Computed values

Q: What does r²SCAN+rVV10 give for the reaction OH* + FC6H4NH2 → C6H5FN* + H2O on methylated amorphous SiO2 (a model of SiOCH), with 2.8 Si-CH3 and 1.4 OH per nm² (1.45 nm² cell) (remark: one patch of a glass that a learned potential made; the slab may have a lower form)?
A: The d_TS(H–O) of the bond formed in the reaction is 1.21 Å, the d_TS(Si–N) of the bond formed in the reaction is 1.85 Å, the N–H separation at the saddle point for the bond that breaks is 1.29 Å, the Si–O separation at the saddle point for the bond that breaks is 1.95 Å and the lower bound on the imaginary frequency of the transition state is 1105 cm^-1.

Q: What does r²SCAN+rVV10 give for the reaction C2F3O2* + H* → CF3COOH at a full inhibitor layer of CF3COOH (bound by CF3COOH + OH* → C2O2F3* + H2O; 3.6 per nm²) on amorphous Al2O3 surface bearing 7.2 OH groups per nm² (cell footprint 1.11 nm²) (remark: one patch of a glass that a learned potential made; the slab has a lower form)?
A: The d_TS(H–O) of the bond formed in the reaction is 1.17 Å, the O–H separation at the saddle point for the bond that breaks is 1.28 Å, the O–Al separation at the saddle point for the bond that breaks is 2.29 Å, the lower bound on the imaginary frequency of the transition state is 688 cm^-1 and the ZPE correction to the barrier is -0.13 eV.